Simulation summary

[PBE+D3(BJ)] beta-quartz silicon dioxide (remark: doubtful): hole mass (harmonic mean over directions) = 2.616 m_e